Computed values

Q: What does HLE17 give for a phosphorus dopant on an oxygen site (2-fold site) in pyrochlore Ge₂In₂O₇ (1 out of 28)?
A: The M_tot per cell is 1.001 μ_B and the largest atomic spin magnetic moment is 0.266 μ_B.

Task: estimate the sX-LDA result for Ca substituting for K in Rb2KNbO4 (space group I-42m) (1 in 4) (remark: doubtful).
Answer: M_tot per cell 0.428 μ_B and largest atomic spin magnetic moment 0.036 μ_B

Task: estimate the DFT-LDA result for an indium dopant on a tin site (next to 3 Se and 3 Te) in Pb₄SeSn₂Te₅ (space group No. 156) (1 out of 6) (remark: doubtful: the moment doesn't fit the electron count, so bands are partly filled on this k-mesh).
Answer: M_tot per cell 0.615 μ_B and largest atomic spin magnetic moment 0.093 μ_B

Task: estimate the DFT (PBEsol) result for a chlorine dopant on an oxygen site (4-fold site) in CaMoO₆Sc₂ (space group No. 146) (1 out of 24).
Answer: M_tot per cell 9 μ_B and largest atomic spin magnetic moment 1.482 μ_B

Q: What does optB86b-vdW give for neutral copper at an interstitial site in As₂Cr (space group No. 34) (36-atom host supercell) (remark: doubtful)?
A: The M_tot per cell is 0.474 μ_B and the largest atomic spin magnetic moment is 2.109 μ_B.

Task: estimate the DFT (PBEsol) result for Fe substituting for As (8-fold site) in NbAs2 (space group C2/m) (1 in 24).
Answer: M_tot per cell 1.007 μ_B and largest atomic spin magnetic moment 2.054 μ_B

Task: estimate the r2SCAN+rVV10 result for a neutral selenium vacancy (site 3 of 4) in CrSe₄Te₂W₂ (space group No. 156) (36-atom host supercell) (remark: doubtful: the moment doesn't fit the electron count, so bands are partly filled on this k-mesh).
Answer: M_tot per cell 10.38 μ_B and largest atomic spin magnetic moment 3.020 μ_B

Task: estimate the DFT (PBEsol) result for a gadolinium dopant on a tantalum site in M'-type O₄TaY (1 out of 4).
Answer: M_tot per cell 5 μ_B and largest atomic spin magnetic moment 6.716 μ_B

Q: What does SCAN+rVV10 give for a neutral native nickel interstitial in NiO₁₀Se₂V₂ (space group No. 2) (30-atom host supercell) (remark: doubtful: the moment doesn't fit the electron count, so bands are partly filled on this k-mesh)?
A: The M_tot per cell is 6.23 μ_B and the largest atomic spin magnetic moment is 1.661 μ_B.

Q: What does optB88-vdW give for a chlorine dopant on an oxygen site (site 3 of 4) in AsNbO₄ (space group No. 7) (1 out of 16)?
A: The M_tot per cell is 1 μ_B and the largest atomic spin magnetic moment is 0.653 μ_B.

Q: What does BEEF-vdW give for a lead dopant on an aluminum site in chalcopyrite AgAlSe₂ (space group No. 122) (1 out of 10)?
A: The M_tot per cell is 0.929 μ_B and the largest atomic spin magnetic moment is 0.107 μ_B.

Task: estimate the vdW-DF-C09 result for a hydrogen dopant on an oxygen site (site 1 of 3) in K₂O₅S₂ (space group No. 11) (1 out of 20).
Answer: M_tot per cell 1 μ_B and largest atomic spin magnetic moment 0.522 μ_B

Task: estimate the DFT-LDA result for a neutral native nitrogen interstitial in ClH₂HgN (space group No. 51) (40-atom host supercell).
Answer: M_tot per cell 1 μ_B and largest atomic spin magnetic moment 0.308 μ_B

Q: What does r2SCAN+D4 give for a neutral indium vacancy (site 2 of 6) in AlGaIn₆N₈ (space group No. 8) (32-atom host supercell)?
A: The M_tot per cell is 3 μ_B and the largest atomic spin magnetic moment is 0.690 μ_B.

Q: What does HSE06 hybrid DFT give for NaAl11N12 (space group R3) (far pair) (remark: doubtful: the cell, or its vacuum, may be too small for this result)?
A: The M_tot per cell is 2 μ_B.

Q: What does BEEF-vdW give for a beryllium dopant on a tin site in 2H-S₂Sn (1 out of 9)?
A: The M_tot per cell is 1.998 μ_B and the largest atomic spin magnetic moment is 0.199 μ_B.

Q: What does r2SCAN+D3(BJ)-ATM give for a silver dopant on a magnesium site in Cd₂HgMgS₄ (space group No. 121) (1 out of 4) (remark: doubtful)?
A: The M_tot per cell is 0.333 μ_B and the largest atomic spin magnetic moment is 0.065 μ_B.

Q: What does DFT (PBEsol) give for an antimony dopant on a selenium site in Cd₂S₃SeZn₂ (space group No. 3) (1 out of 4) (remark: doubtful: the moment doesn't fit the electron count, so bands are partly filled on this k-mesh)?
A: The M_tot per cell is 0.711 μ_B and the largest atomic spin magnetic moment is 0.153 μ_B.

Task: estimate the TASK result for a neutral Ni vacancy in Mg2Rh5NiB2 (space group P4/mbm) (40-atom cell) (remark: doubtful).
Answer: M_tot per cell 4.563 μ_B

Task: estimate the HSE06 hybrid DFT result for a molybdenum dopant on a bismuth site (next to 4 Se and 2 Te) in Bi₃Se₃Te (space group No. 11) (1 out of 12).
Answer: M_tot per cell 3.777 μ_B and largest atomic spin magnetic moment 2.588 μ_B

Q: What does r2SCAN meta-GGA give for a neutral titanium-on-strontium antisite (site 2 of 4) in Ba₃O₂₄Sr₅Ti₈ (space group No. 123) (40-atom host supercell)?
A: The M_tot per cell is 1.999 μ_B and the largest atomic spin magnetic moment is 1.620 μ_B.

Q: What does PBEsol+SOC give for Cd substituting for V in CaV2O6 (space group C2/m) (1 in 6)?
A: The M_tot per cell is 2.999 μ_B, the largest atomic spin magnetic moment is 0.885 μ_B and the magnitude of the largest atomic orbital magnetic moment is 0.016 μ_B.

Task: estimate the MS-B86bl result for a neutral silicon vacancy (site 1 of 3) in O₈Si₃Ti (space group No. 47) (36-atom host supercell) (remark: doubtful: the moment doesn't fit the electron count, so bands are partly filled on this k-mesh).
Answer: M_tot per cell 3.852 μ_B and largest atomic spin magnetic moment 0.480 μ_B

Q: What does HSE06 hybrid DFT give for a bismuth dopant on a beryllium site in zinc-blende BeS (1 out of 16) (remark: doubtful)?
A: The M_tot per cell is 0.250 μ_B and the largest atomic spin magnetic moment is 0.073 μ_B.

Q: What does DFT-LDA give for an arsenic dopant on a selenium site (site 3 of 3) in Cd₅S₃Se₃Zn (space group No. 146) (1 out of 12) (remark: doubtful)?
A: The M_tot per cell is 0.251 μ_B and the largest atomic spin magnetic moment is 0.039 μ_B.

Q: What does HSE06 hybrid DFT give for a gadolinium dopant on a barium site in cubic BaO₃Zr (space group No. 221) (with 12.5% gadolinium) (remark: doubtful)?
A: The M_tot per cell is 7.001 μ_B and the largest atomic spin magnetic moment is 6.973 μ_B.

Q: What does r2SCAN meta-GGA give for a manganese dopant on a zirconium site in t-O₂Zr (1 out of 8)?
A: The M_tot per cell is 3 μ_B and the largest atomic spin magnetic moment is 2.869 μ_B.

Q: What does r2SCAN meta-GGA give for Pd substituting for Sc in wolframite-type ScTaO4 (space group P2/c) (1 in 4)?
A: The M_tot per cell is 1 μ_B and the largest atomic spin magnetic moment is 0.640 μ_B.

Task: estimate the SOGGA11 result for a neutral scandium vacancy in In₃N₇Sc₂Y₂ (space group No. 12) (42-atom host supercell) (remark: doubtful: the moment doesn't fit the electron count, so bands are partly filled on this k-mesh).
Answer: M_tot per cell 1.658 μ_B and largest atomic spin magnetic moment 0.195 μ_B

Q: What does r2SCAN+rVV10 give for a vanadium dopant on an antimony site (3-fold site) in stibnite S₃Sb₂ (1 out of 16)?
A: The M_tot per cell is 2 μ_B and the largest atomic spin magnetic moment is 1.863 μ_B.

Task: estimate the DD-RSH-CAM result for a strontium dopant on a sodium site in α-Na₂O₄U (1 out of 8).
Answer: M_tot per cell 1 μ_B

Q: What does DFT (PBEsol) give for a gallium dopant on a lead site (site 1 of 2) in MgPb₄Se₅ (space group No. 12) (1 out of 12) (remark: doubtful)?
A: The M_tot per cell is 0.331 μ_B and the largest atomic spin magnetic moment is 0.079 μ_B.